compound; symmetry; method; result; measured
SrTiO3 (strontium titanate); Imma, no. 74; PBE; "lattice constant a 5.570 Å; lattice constant b 7.869 Å; lattice constant c 5.580 Å; density 4.984 g/cm³; mean distance to the nearest neighbour 2.106 Å; shortest distance from Ti to its first shell of neighbours 1.974 Å"; SrTiO3 (Pm-3m): density = 5.13 g/cm³ (synthetic)
AuTlH4; Cmmm, no. 65; optB88-vdW; density of states within about 0.2 eV of the Fermi level 0.083 states/eV per atom; -